First-principles data

Q: What does DFT (r2SCAN) give for Ca4AgAu3 (Pmm2, no. 25)?
A: The C_abs/V of a small sphere in water (400–700 nm) is 37 μm²/μm³ and the C_abs/V of a small sphere in water (700–1350 nm) is 6.8 μm²/μm³.

Q: What does DFT (r2SCAN) give for Ca2MgSn (P4/mmm, no. 123)?
A: The C_abs/V of a small sphere in water (400–700 nm) is 20 μm²/μm³ and the C_abs/V of a small sphere in water (700–1350 nm) is 7.2 μm²/μm³.